When an O atom (bonded to 1 In, 1 Ga and 1 Zn; 3.56 Å from the defect) at an O vacancy (charge +2; the missing O was bonded to 1 In, 1 Ga and 1 Zn; nearest metals Zn at 2.0 Å, In at 2.3 Å, Ga at 2.5 Å, Zn at 3.1 Å and In at 3.3 Å) in a-InGaZnO$_4$ (cooling rate 270 K/ps) is calculated with DFT-r2SCAN (remark: not checked against measurements; a learned potential made the glass; without the cell's charged background, about 0.2 eV higher per unit of positive charge; with the core hole its sign may differ), the initial-state O 1s binding-energy shift (relative to its element's mean in the defect-free film) is -0.29 eV and the initial-state O 1s binding-energy shift (relative to the same atom without the defect) is -0.03 eV.